DFT results

compound & symmetry & system & method & remark & equilibrium activation energy Q for diffusion via V vacancies in the V-rich limit, measured from its lowest-energy site [eV] & equilibrium Ea for N-vacancy-assisted diffusion from the ground-state site, V-rich [eV] & equilibrium Ea for V-vacancy-assisted diffusion from the ground-state site, N-rich [eV] & N-rich equilibrium activation enthalpy of diffusion via V_N, with its most stable site as the zero of energy [eV] \\
\hline
vanadium(III) nitride (VN) & P-6m2 & Sn in solid solution, chemical potentials bounded by the elemental phases or spontaneous vacancy formation, competing compounds not considered & optB86b-vdW on r2SCAN geometries & the same calculation in r2SCAN missed its lab check; this route is in doubt & 6.76 & 7.03 & 4.02 & 15.23 \\